Calculated properties

Task: estimate the r2SCAN result for orthorhombic OsLa2C2 [Pnma].
Answer: energy of formation -0.3 eV per atom

Task: estimate the r²SCAN+rVV10 result for monoclinic Sn2InBi3Se8 [C2/m].
Answer: energy of formation -0.5 eV per atom

Task: estimate the r2SCAN result for orthorhombic Mn2LiGe [Cmcm].
Answer: energy of formation -0.2 eV per atom

Q: What does r²SCAN+U give for monoclinic VNiLiF7 [C2]?
A: The energy of formation is -2.8 eV per atom.

Q: What does r2SCAN give for hexagonal Laves phase Fe2Sc [P63/mmc]?
A: The energy of formation is -0.1 eV per atom.

Task: estimate the r²SCAN+U result for monoclinic NiRhO5P [C2/c].
Answer: energy of formation -1.7 eV per atom

Q: What does r2SCAN give for orthorhombic BaCu2SnS4 (CBTS) [Ama2]?
A: The energy of formation is -1.0 eV per atom.

Q: What does vdW-DF-cx give for tetragonal CaSrSeS [P4mm]?
A: The energy of formation is -2.2 eV per atom.